Simulation summary

all-amorphous Al2O3-on-InGa3Zn2O8 stack, mean line of the regular Ga atoms inside the amorphous InGa3Zn2O8 in a stack | r2SCAN ΔSCF on HSE06 geometries (remark: one small model of the interface) | Ga 2p binding energy relative to gas-phase GaCl3 (solid referenced to the valence band maximum of amorphous InGa3Zn2O8, gas to the vacuum level): -10.27 eV
Ga-terminated GaAs(001)/HfO2 heterostructure, mean line of the regular Ga atoms inside the GaAs in a stack | PBEsol ΔSCF on HSE06 geometries (remark: one small model of the interface) | Ga 2p binding energy relative to gas-phase GaCl3 (solid referenced to the GaAs valence band maximum, gas to the vacuum level): -9.08 eV
all-amorphous HfO2-on-InGa3Zn2O8 stack, mean line of the regular Ga atoms inside the amorphous InGa3Zn2O8 in a stack | r2SCAN ΔSCF on HSE06 geometries (remark: one small model of the interface) | Ga 2p binding energy relative to gas-phase GaCl3 (solid referenced to the valence band maximum of amorphous InGa3Zn2O8, gas to the vacuum level): -10.26 eV
SiO2/GaN (polar faces), mean line of the regular Ga atoms inside the GaN in a stack | PBEsol ΔSCF on HSE06 geometries (remark: one small model of the interface) | Ga 2p binding energy relative to gas-phase GaCl3 (solid referenced to the GaN valence band maximum, gas to the vacuum level): -10.16 eV
fully strained Al0.25Ga0.75N epilayer on GaN(0001), mean line of the regular Ga atoms inside the GaN in a stack | r2SCAN ΔSCF on HSE06 geometries (remark: one small model of the interface; the alloy is an ordered stand-in) | Ga 2p binding energy relative to gas-phase GaCl3 (solid referenced to the GaN valence band maximum, gas to the vacuum level): -10.56 eV